Computed values

gallium at the coincidence-lattice interface of molybdenum (110) with the (0001) face of β-phase Si$_{3}$N$_{4}$, one solute atom per 1.05 nm², matched at 15:2 surface cells, rotated by 19.5°, Si3N4 strained by 3.6% and 1.5%
functional: r²SCAN
remark: not checked against measurements; an idealized interface, with no sites tried inside the Si3N4; the fracture surfaces are metastable; may not be fully relaxed; the parted face has a broken bond, near which the guest sits; includes a transfer of charge that parted faces wouldn't have
ΔE$_{seg}$ (free surface) for a solute moving from a bulk Mo substitutional site onto the Si$_{3}$N$_{4}$ fracture surface, negative if bound: -2.06 eV

yttrium segregated at the Mo(110)∥TiN(001) coincidence interface, one solute atom per 0.84 nm², matched at 12:10 surface cells, rotated by 26.2°, TiN strained by -1.9% and -4.1%
functional: r²SCAN
remark: not checked against measurements; an idealized interface, with no sites tried inside the TiN; the fracture surfaces are metastable
ΔE$_{seg}$ (free surface) for a solute moving from a bulk Mo substitutional site onto the TiN fracture surface, negative if bound: 0.19 eV